Computed values

MS2 gives trigonal Al3AsSb2 [P3m1] a calculated widest band gap in the vicinity of the Fermi level of 1.032 eV and a calculated electronic gap between occupied and empty levels of 1.032 eV.
r²SCAN+rVV10 predicts that a two-dimensional crystal of monoclinic Ge2Sb4Se3Te5 [Cm] (2 ML) (remark: doubtful) has an ionization energy of 5.89 eV.
HSE gives chalcopyrite CuInTe2(110) (slab thickness = 4.4 Å) an ionization energy of 5.33 eV.
GGA-PBE gives orthorhombic GeSi3(110) [Pmn21] (10.4 Å slab, dangling bonds saturated with H) an ionization energy of 4.94 eV.